Q: What does HSE06 hybrid DFT give for an N atom (bonded to 1 H at 1.01 Å and 2 Si at 1.71 to 1.73 Å; 4.8 Å into the amorphous Si3N4 from the interface at the N face (000-1) of GaN) in a stack of GaN with Si3N4 films on its polar faces (remark: one small model of the interface)?
A: The ground-state IAO charge of N is -1.02 e.

Task: estimate the HSE06 hybrid DFT result for an N atom (bonded to 1 Al at 1.90 Å and 3 Ga at 1.96 Å; 1.0 Å into the Al0.5Ga0.5N from the interface at the Ga face (0001) of GaN) in a stack of pseudomorphic Al0.5Ga0.5N/GaN(0001) (remark: one small model of the interface; the alloy is an ordered stand-in).
Answer: ground-state IAO charge of N -0.91 e

Q: What does HSE06 hybrid DFT give for an N atom (bonded to 3 Si at 1.69 to 1.72 Å; 4.9 Å from the defect's centre; 1.9 Å into the amorphous Si4O5N2 from the interface) at interstitial H (charge -1; 1.4 Å into the Si from the interface) in a stack of Si4O5N2 on (001) silicon (remark: one small model of the interface)?
A: The ground-state IAO charge of N is -1.15 e.

Task: estimate the HSE06 hybrid DFT result for an N atom (bonded to 1 Al at 1.91 Å and 3 Ga at 1.94 to 1.97 Å; 3.2 Å from the defect's centre; 6.1 Å into the Al0.25Ga0.75N from the interface at the N face (000-1) of Al0.25Ga0.75N) at an N vacancy (charge +1; 6.1 Å into the Al0.25Ga0.75N from the interface at the N face (000-1) of Al0.25Ga0.75N) in a stack of Al2O3 on Al0.25Ga0.75N(0001) (remark: one small model of the interface; the glass has partly ordered).
Answer: ground-state IAO charge of N -0.90 e

Q: What does HSE06 hybrid DFT give for an N atom (bonded to 2 Si at 1.72 Å and 1 Ga at 1.89 Å; 4.9 Å from the defect's centre; 1.1 Å into the amorphous Si3N4 from the interface at the metal face (0001) of Al0.25Ga0.75N) at interstitial H (charge -1; 4.9 Å into the amorphous Si3N4 from the interface at the metal face (0001) of Al0.25Ga0.75N) in a stack of Al0.25Ga0.75N with Si3N4 films on its polar faces (remark: one small model of the interface)?
A: The ground-state IAO charge of N is -1.07 e.

Task: estimate the HSE06 hybrid DFT result for an added N atom (bonded to 3 Al at 1.87 to 1.96 Å; 5.3 Å into the amorphous Al2O3 from the interface) at an O vacancy with added N (charge 0; spin moment 1 μB; 5.3 Å into the amorphous Al2O3 from the interface) in a stack of amorphous Al2O3 on an amorphous In3GaZn2O8 substrate (remark: one small model of the interface).
Answer: ground-state IAO charge of N -0.77 e

Task: estimate the HSE06 hybrid DFT result for an N atom (bonded to 1 H at 1.00 Å and 3 Ga at 1.95 to 1.96 Å; bonded to the added H; 6.2 Å into the GaN from the interface at the N face (000-1) of GaN) at interstitial H (charge +1; 5.2 Å into the GaN from the interface at the N face (000-1) of GaN) in a stack of GaN with SiO2 films on its polar faces (remark: one small model of the interface).
Answer: ground-state IAO charge of N -0.79 e

Q: What does HSE06 hybrid DFT give for an N atom (bonded to 2 Si at 1.69 to 1.79 Å and 2 Al at 1.88 to 1.94 Å; 0.4 Å into the amorphous Si3N4 from the interface) in a stack of amorphous Al2O3 on an amorphous Si3N4 substrate (remark: one small model of the interface)?
A: The ground-state IAO charge of N is -1.12 e.

Q: What does HSE06 hybrid DFT give for an N atom (bonded to 4 Ga at 1.94 to 1.95 Å; 1.0 Å into the GaN from the interface at the N face (000-1) of GaN) in a stack of pseudomorphic Al0.25Ga0.75N on GaN(0001) (remark: one small model of the interface; the alloy is an ordered stand-in)?
A: The ground-state IAO charge of N is -0.86 e.

Task: estimate the HSE06 hybrid DFT result for an N atom (bonded to 3 Si at 1.72 to 1.80 Å; 0.4 Å into the amorphous SiO2 from the interface) in a stack of nitrogen-containing SiO2 on the (001) surface of silicon (remark: one small model of the interface).
Answer: ground-state IAO charge of N -1.09 e

Task: estimate the HSE06 hybrid DFT result for an N atom (bonded to 2 Si at 1.67 to 1.74 Å and 1 Hf at 2.22 Å; 0.1 Å into the amorphous HfO2 from the SiO2/HfO2 interface nearest the channel's lower face) in a stack of (001) silicon with HfO2 over a nitrogen-containing SiO2 interlayer (remark: one small model of the interface).
Answer: ground-state IAO charge of N -1.17 e

Task: estimate the HSE06 hybrid DFT result for an N atom (bonded to 1 H at 1.02 Å, 1 N at 1.70 Å and 2 Si at 1.75 Å; 1.7 Å from the defect's centre; 2.2 Å into the amorphous Si3N4 from the interface) at an N dangling bond (backed by two Si) (charge +1; 1.1 Å into the amorphous Si3N4 from the interface) in a stack of SiO2 on Si3N4 (model 2) (remark: one small model of the interface).
Answer: ground-state IAO charge of N -0.67 e

Task: estimate the HSE06 hybrid DFT result for an N atom (bonded to 3 Si at 1.77 to 1.83 Å; 0.1 Å into the Si from the interface) in a stack of Si2N2O on Si(001) (remark: one small model of the interface).
Answer: ground-state IAO charge of N -1.05 e

Q: What does HSE06 hybrid DFT give for an N atom (bonded to 3 Si at 1.70 to 1.73 Å; 3.8 Å into the amorphous Si3N4 from the interface) in a stack of Si3N4 on (001) silicon (remark: one small model of the interface)?
A: The ground-state IAO charge of N is -1.15 e.